First-principles data

| Crystal | Space group | Case | Functional | Calculated band gap Eg [eV] | measured |
|---|---|---|---|---|---|
| C2Br3N | P21/c | at 1.5 GPa | B3LYP+SOC | 4.26 | - |
| MnFe2Pt2Ni5 | P4mm | -2.4% uniaxial strain along [001] | GGA-PBEsol | 0.00 | - |
| rock-salt CaO | - | +2.4% uniaxial strain along [110] | r²SCAN | 4.12 | unstrained CaO (Fm-3m): band gap = 6.9 eV (direct, from optical data) |
| Pd3AuY2 | P4mm | - | r²SCAN | 0.00 | - |